Experiment gives SiC (P63mc) a band gap of 3.2 eV (2H). wurtzite silicon carbide was studied in PBE, where its calculated widest DOS gap near the Fermi level EF equals 2.353 eV and its calculated energy separation between the highest filled and lowest empty states equals 2.353 eV.
Bi substituting for Se (site 2 of 2) in Cd5Se4Te [I-4m2] (25% Bi) was studied in r2SCAN, where its calculated energy separation between the highest filled and lowest empty states equals 0.000 eV.
A Ge-on-N substitution (site 5 of 6) in AlGa3In2N6 [P3m1] (4.17% Ge) was studied in PBEsol, where its a equals 3.307 Å, its lattice constant c equals 16.44 Å, its mean dopant–neighbour distance over the 4 closest atoms equals 2.280 Å and its relative change in volume per atom equals 3.448 %.
A film with its surfaces parallel to the (11-20) planes of PtCo (about 8 Å thick ({110} on the underlying cubic axes), with Ir for the outermost Co) was studied in r2SCAN, where its magnetization M equals 0.97 μB per atom.